Pt4RhV5 (P4/mmm), Zn incorporated on the Pt sublattice (site 1 of 2), 12.5% Zn substitution by r2SCAN+SOC → density of states within about 0.4 eV of the Fermi level 0.868 states/eV per atom
C14 Laves phase Na2Ba (P63/mmc), W substituting for Na (site 1 of 2), 1 in 24 by r²SCAN → substitution energy 6.03 eV
TaHf2S3Te3, P incorporated on the Te sublattice (site 2 of 3) in a sheet, site fraction 1/9 by r2SCAN-L → work function 4.75 eV
Rh3Mn2Ge, (010)-cut slab, thickness ≈ 13 Å, indices referred to the ordered cell, Cr substituted for the outermost Mn by r²SCAN → work function 4.62 eV
La2Ir3RhGe4 (P-4m2), neutral La vacancy, 30-atom cell, from the pure elements by GGA-PBEsol → formation energy 4.73 eV
(110) MoWNb2 surface (Fm-3m), 9.0 Å thick film by HSE → work function 4.63 eV
In7NP6 (Imm2), neutral In vacancy (site 3 of 4), 28-atom host supercell by HSE12 (remark: doubtful: the moment doesn't fit the electron count, so bands are partly filled on this k-mesh) → calculated gap between filled and empty levels 0.000 eV, net spin moment of the cell 2 μB, largest spin moment on one atom 0.857 μB
Zn6Se4TeS (C222) by GGA-PBEsol → hole mass (harmonic mean over directions) 0.252 m_e, shear modulus (Hill average) 28.46 GPa, Young's modulus (Hill average) 74.11 GPa, highest zone-centre vibration of the computed cell 293.5 cm⁻¹, energy of mixing from Zn3Se2Te and Zn3Se2S in the I-4m2 structure 3.361 meV/atom, Poisson's ratio (Hill average) 0.302
Sr4N2HBr (R-3m), neutral Sr vacancy (3-fold site), 32-atom host supercell by DFT-LDA → net spin moment of the cell 1.996 μB, largest spin moment on one atom 0.375 μB
Ge6S3SeTe2 (Pm), neutral S vacancy (site 3 of 3), vs. pure elements, 24 atoms/cell by HSE (remark: doubtful: it includes the strain energy of another functional's geometry) → formation energy 1.96 eV
Ge3Si2C (I-4m2) by HSE → density of states within about 0.4 eV of the Fermi level 0.020 states/eV per atom
SnCd2Ag2Au4 (C2/m) by HSE → density of states within about 0.4 eV of the Fermi level 0.275 states/eV per atom